* HfZr2TaS8 in C2/m, substitutional Se impurity at the S site (Se_S) (site 3 of 4), 1 of 16 replaced: rev-vdW-DF2 (remark: doubtful: it includes the strain energy of another functional's geometry) substitution energy E_sub 0.64 eV
* Y6SbP2S3 in P-1, Se substituting for S (site 2 of 2), 1 in 9: r2SCAN substitution energy E_sub 0.37 eV
* LaAuBi2 in P4/nmm, substitutional Ni impurity at the Au site (Ni_Au), 1 of 8 replaced: HSE06 substitution energy E_sub 0.63 eV
* NaCl-type InTe, substitutional S impurity at the Te site (S_Te), 1 of 16 replaced: PBEsol (remark: doubtful) substitution energy E_sub -0.03 eV
* La4AgZn3 in P4/mmm, substitutional Sc impurity at the La site (Sc_La) (next to 4 Ag, 6 La and 4 Zn), 1 of 16 replaced: r2SCAN substitution energy E_sub 0.08 eV
* TiCoGe in P31m, Mo substituting for Ge (next to 3 Co and 6 Ti), 1 in 9: r2SCAN+rVV10 (remark: doubtful) substitution energy E_sub 3.57 eV
* Sb2Se2Te in R3m, substitutional Ir impurity at the Sb site (Ir_Sb) (next to 6 Se), 1 of 14 replaced: optB88-vdW substitution energy E_sub 0.73 eV
* W4Ag in I4/m, substitutional Cd impurity at the Ag site (Cd_Ag), 1 of 5 replaced: r2SCAN substitution energy E_sub -0.33 eV
* Pt4AgTe8 in I-4m2, substitutional Se impurity at the Te site (Se_Te) (4-fold site), 1 of 16 replaced: HSE06 (remark: doubtful: it includes the strain energy of another functional's geometry) substitution energy E_sub 0.02 eV
* La3BiO in R-3m, substitutional N impurity at the O site (N_O), 1 of 9 replaced: MS0 (remark: doubtful: it includes the strain energy of another functional's geometry) substitution energy E_sub 2.66 eV
* LiCa2NSe in P4/mmm, substitutional O impurity at the N site (O_N), 1 of 8 replaced: PBEsol+D3(BJ) (remark: doubtful: it includes the strain energy of another functional's geometry) substitution energy E_sub -2.91 eV
* Be12Pd in I4/mmm, substitutional Ag impurity at the Pd site (Ag_Pd), 1 of 4 replaced: r2SCAN+rVV10 (remark: doubtful: it includes the strain energy of another functional's geometry) substitution energy E_sub 2.35 eV
* ordered Ge0.4Si0.6 in I-4m2, substitutional As impurity at the Si site (As_Si) (site 2 of 3), 1 of 18 replaced: r2SCAN+rVV10 (remark: doubtful: it includes the strain energy of another functional's geometry) substitution energy E_sub 0.63 eV
* Hf4RuRh3 in I4/mmm, Nb substituting for Hf, 1 in 16: SOGGA substitution energy E_sub 1.38 eV
* Fe2Al3Si in Fd-3m, substitutional Ga impurity at the Si site (Ga_Si), 1 of 4 replaced: r2SCAN+rVV10 substitution energy E_sub 1.03 eV
* Ni5Al3 in Cmmm, substitutional Zn impurity at the Ni site (Zn_Ni) (next to 4 Al and 8 Ni), 1 of 20 replaced: HSE06 substitution energy E_sub 0.28 eV
* SrCoO2Br in Cmcm, substitutional Cl impurity at the Br site (Cl_Br), 1 of 6 replaced: PBEsol substitution energy E_sub -0.32 eV
* PtAgCu2 in I4/mmm, Au substituting for Cu, 1 in 16: PET-OMat-S (machine-learned potential) substitution energy E_sub 0.26 eV
* Sr2Ca6Ir in Fm-3m, substitutional La impurity at the Ca site (La_Ca), 1 of 24 replaced: BLYP (remark: doubtful: it includes the strain energy of another functional's geometry) substitution energy E_sub -0.07 eV
* A15 V3Ge in Pm-3n, Cd substituting for Ge, 1 in 8: HSE06 (remark: doubtful: it includes the strain energy of another functional's geometry) substitution energy E_sub 3.14 eV
* La4Bi3Te in I4/mmm, Ge substituting for Bi (site 1 of 2), 1 in 12: MS0 (remark: doubtful: it includes the strain energy of another functional's geometry) substitution energy E_sub 0.50 eV
* V2W3C2N3 in P3m1, substitutional B impurity at the N site (B_N) (next to 6 W), 1 of 12 replaced: BEEF-vdW (remark: doubtful: it includes the strain energy of another functional's geometry) substitution energy E_sub -0.09 eV
* Nb3Au2 in I4/mmm, substitutional Sb impurity at the Au site (Sb_Au), 1 of 10 replaced: SG4 substitution energy E_sub 0.37 eV
* D019 MoIr3, substitutional Ti impurity at the Ir site (Ti_Ir), 1 of 18 replaced: LDA (remark: doubtful: it includes the strain energy of another functional's geometry) substitution energy E_sub -0.69 eV